First-principles data

According to HISS, H_i near the o-HfO₂(100)/a-Al₂O₃ interface (on the a-Al₂O₃ side, 3.5 Å from interface 1, bonds: 1 O at charge +1, 2 Al at charge -1) (remark: one site in one model; shallow levels aren't counted; its depth differs with its charge) has a stable charge with the Fermi level at the VBM of orthorhombic HfO2 of 1 e and a stable charge with the Fermi level at the CBM of orthorhombic HfO2 of -1 e.